Simulation summary

LDA on r2SCAN+rVV10 geometries predicts that a ferroelectric Pca2_1 Hf0.5Zr0.5O2(001) film sandwiched between Ti-terminated TiN(111) electrodes under short-circuit conditions (8 cation planes thick, ordered alloy, rock-salt TiN strained to fit the film, abrupt single-domain model, polarization counted from cubic fluorite, with 1 O added for each outermost cation at its top interface, polarized away from the top interface) (remark: the same calculation in HSE06 missed its lab check; the film became distorted at an interface) has an EC − EF at the interface that the polarisation points towards of 0.26 eV.
PBEsol predicts that the band of the N-C stretch of CH3 bonded to N (mixed with the N-C stretch of CH2 bonded to C and N; C-C stretch of CH3 bonded to C; the highest in wavenumber of 3 such; one mode per cell) at the reacting site after the step N-H* + Hf(NEtMe)4 → N-Hf(NEtMe)3* + HNEtMe on NH2/NH-terminated β-Si3N4(0001) (6.0 NH2 nm⁻², 6.0 NH nm⁻²) (simulation cell of 1.5 nm²) (remark: the product may have lower forms) has a d_avg of the bonds involved in the stretching mode of 1.446 Å.
TASK gives V_Ga near the HfO2/GaAs(110) interface (interface 2 (lower GaAs (110) vs HfO2), 7.1 Å into GaAs, site with 4 As bonds) (remark: one site in one model; the defect moves or rebonds away from this site; the same calculation in HSE06 missed its lab check) an effective correlation energy U (negative for negative-U behavior), charge state +2 of -0.75 eV, an effective correlation energy U (negative for negative-U behavior), charge state +1 of 1.31 eV, an effective correlation energy U (negative for negative-U behavior), charge state 0 of -1.05 eV and an effective correlation energy U (negative for negative-U behavior), charge state -1 of 0.64 eV.
r²SCAN gives a-In-Sn-Zn-O (In:Sn:Zn = 3:1:2) containing an H_i defect (mean across samples, EF at CBM, reservoir ½H2) (remark: a learned potential made the glass; not checked against measurements) a formation energy at the most stable site in charge state +1 of -1.47 eV and a most-stable-site formation energy (charge -1, only hydridic H counted at -1) of 1.22 eV.
r²SCAN predicts that an In atom (bonded to 5 O and 1 H; to 5 O without the defect; 1.95 Å from the defect) at an O vacancy holding one H (charge -1; as H on metal; the missing O was bonded to 1 In and 2 Ga; nearest metals Ga at 1.9 Å, In at 2.0 Å, Ga at 2.5 Å, Zn at 2.7 Å and In at 3.1 Å) in amorphous In-Ga-Zn oxide (In:Ga:Zn = 1:2:1) (remark: not checked against measurements; a learned potential made the glass; metals trap two of the electrons, and in HSE06 such forms are almost never as stable as charge +1; includes a lasting rearrangement of the glass; without the cell's charged background, about 0.2 eV higher per unit of positive charge; with the core hole its sign may differ) has a ΔEB(In 1s, initial state) with respect to the pristine-film In average of 0.69 eV and an initial-state chemical shift of the In 1s XPS binding energy from the same atom's defect-free value of 0.29 eV.
HSE06 predicts that substitutional beryllium in Si (silicon) (charge -1, spin 1/2, about Cs symmetry, nucleus: Si with 4 Si at 2.36 to 2.37 Å, 5.8 Å from the atom with the most spin) (remark: probably depends on the cell's size) has a net unpaired spin inside the atomic Voronoi polyhedron of 0.028 electrons, a s-orbital spin population in the atom's PAW sphere of 0.001 electrons, a site-projected net spin of p character (PAW sphere) of 0.013 electrons and a d-projected spin magnetization within the atom's PAW sphere of 0.001 electrons.
r2SCAN+rVV10 gives a gain peak (mostly the Si-O stretch of OH bonded to Si) in the infrared difference spectrum (after less before, reacting groups only, field normal to the surface, 20 cm-1 line width) of the step (O)2Hf(NEtMe)2* + H2O → (O)2Hf(NEtMe)(OH)* + HNEtMe (earlier: Hf(NEtMe)4 binds at O-H and loses NEtMe as HNEtMe, then the grafted group loses NEtMe as HNEtMe to another O-H) on amorphous SiO2 with 4.1 OH per nm² (1.5 nm² cell) (remark: not checked against measurements; one small patch, and a learned potential made the glass; the product may have lower forms) a ΔIIR gained per cell (equal-height single line) of 35 km/mol.
LAK on r2SCAN geometries predicts that a Zn atom (bonded to 4 O; 2.48 Å from the defect) (the higher in coupling of 2 such) at interstitial H (charge -1; as a hydroxyl; nearest metals Zn at 2.5 Å, Zn at 2.5 Å, Zn at 2.5 Å, Zn at 2.8 Å and Ga at 3.2 Å) in non-crystalline In–Ga–Zn oxide with [In]:[Ga]:[Zn] = 1:1:4 (remark: such values missed their lab check; a learned potential made the glass; it may ionize in a larger cell; metals trap two of the electrons, and in HSE06 such forms are almost never as stable as charge +1) has a nuclear quadrupole coupling constant C_Q of ⁶⁷Zn of 19.5 MHz.